r2SCAN+rVV10 with HSE06 band edges run on P-3m1 Ta2C(0001) on P-6m2 InSe(0001) (remark: this method failed a lab check: a barrier's change between two metals on one substrate) finished: n-type SBH = 0.540 eV, p-type SBH = 0.561 eV
r2SCAN+rVV10 run on rhombohedral KHoS2 (0001) deposited on orthorhombic InPO4 (010) finished: ideal work of separation = 0.484 J/m², minimum interfacial distance = 2.64 Å, interface dipole Δ = -3.72 eV
a learned potential, on a structure that it relaxed and DFT didn't run on NaNi4Cd8 in I4/mmm, partner: Mg(0001), face: (1 0 0) finished: Wad on Mg(0001) (MLIP energies and geometry, not DFT-relaxed) = 1.80 J/m²
r2SCAN with HSE06 band edges run on PtGa2 on top of BeTe (110) (remark: this method failed a lab check: a barrier's change between two contacts on one III–V crystal; this method failed a lab check: a barrier's change between two nitrides or other such compounds on Si or Ge) finished: n-type SBH = 1.69 eV, p-type SBH = 0.717 eV
r2SCAN+rVV10 run on tetragonal CuAl2 (101) deposited on cubic TiN (100) finished: ideal work of separation = 1.36 J/m², minimum interfacial distance = 1.93 Å, CPD = 1.77 eV
r2SCAN+rVV10 with HSE06 band edges run on trigonal SrZn2P2 (0001) covered by rhombohedral MoS2 (0001) finished: valence band discontinuity ΔEv (positive if higher in the film) = -0.671 eV, conduction band discontinuity ΔEc (positive if higher in the film) = -0.705 eV
r2SCAN+rVV10 run on interface between Sn (100) and ZrO2-terminated cubic perovskite-structured BaZrO3 (001) (remark: this method failed a lab check: a work of adhesion's change between two substrates) finished: ideal work of separation = 0.640 J/m², work of adhesion (capped at twice the metal surface energy) = 0.638 J/m², Young contact angle θY = 85.7 deg
HSE06 + spin-orbit coupling run on Ge/In0.75Al0.25As0.0625P0.9375 on Ge(110) finished: valence band discontinuity ΔEv (positive if higher in the first layer) = 0.989 eV, calculated bandgap of the first layer = 0.716 eV, calculated bandgap of the second layer = 1.84 eV